First-principles data

r2SCAN+rVV10 run on C₄H₁₄CdCl₄N₂ [P2₁/c] finished: principal EFG component Vzz at the N site = 1.36 ×10²¹ V/m², electric field gradient asymmetry η at the nitrogen nucleus = 0.62, abs(CQ) for N = 0.674 MHz, highest-frequency N NQR line = 0.610 MHz, principal EFG component Vzz at the Cd site = -10.8 ×10²¹ V/m², electric field gradient asymmetry η at the cadmium nucleus = 0.18